Formula; Space group; System; Theory; ⁶⁹Ga nuclear quadrupole coupling eQV_zz/h [MHz]; Voronoi spin population of the atom [electrons]
wurtzite GaN; P6_3mc; complex of S substituting for N and Cd substituting for Ga, charge +1, spin 1/2, about C1 symmetry, nucleus: Ga with 4 N at 1.92 to 1.96 Å, 5.21 Å from the atom with the most spin; r²SCAN on HSE06 geometries; -7.16; 0.002
monoclinic Ga2O3; -; Re substituting for Ga, charge +2, spin 1, on the Ga site with 6 O at a mean 2.00 Å, about C1 symmetry, nucleus: Ga with 4 O at 1.81 to 1.92 Å, 3.41 Å from the atom with the most spin; r²SCAN on HSE06 geometries; 31.5; 0.009